Calculated properties

crystal  case  method  remark  result
amorphous InGaZnO4 cooled from the melt at 270 K/ps  O atom (bonded to 1 In, 1 Ga and 1 Zn; 2.72 Å from the defect) at interstitial H (charge +1; as a hydroxyl; nearest metals Zn at 2.5 Å, In at 2.8 Å, In at 2.8 Å, Ga at 3.0 Å and In at 3.1 Å)  r2SCAN meta-GGA  such values missed their lab check; a learned potential made the glass  nuclear quadrupole coupling constant C_Q of ¹⁷O 4.82 MHz; quadrupole asymmetry parameter η 0.32
amorphous In-Ga oxide (In:Ga = 2:1)  O atom (bonded to 4 In; 2.76 Å from the defect) at an O vacancy holding one H (charge +1; as H on metal; the missing O was bonded to 2 In and 1 Ga; nearest metals In at 1.9 Å, In at 2.1 Å, Ga at 2.6 Å, Ga at 3.1 Å and Ga at 3.3 Å)  HSE06 on r2SCAN geometries  such values missed their lab check; a learned potential made the glass  nuclear quadrupole coupling constant C_Q of ¹⁷O -1.93 MHz
amorphous gallium zinc oxide with an atomic Ga:Zn ratio of 1:1  O atom (bonded to 2 Ga and 1 Zn; 3.51 Å from the defect) at interstitial H (charge +1; as a hydroxyl; nearest metals Zn at 2.3 Å, Zn at 2.4 Å, Zn at 2.5 Å, Zn at 2.8 Å and Zn at 3.2 Å)  LAK on r2SCAN geometries  such values missed their lab check; a learned potential made the glass  nuclear quadrupole coupling constant C_Q of ¹⁷O 5.30 MHz
amorphous phase of In-Ga-Zn-O with 1:1:2 cation stoichiometry  O atom (bonded to 3 In and 1 Zn at 2.05 to 2.51 Å), defect-free, quenched sample 1  HSE06 on r2SCAN geometries  such values missed their lab check; a learned potential made the glass  nuclear quadrupole coupling constant C_Q of ¹⁷O 3.55 MHz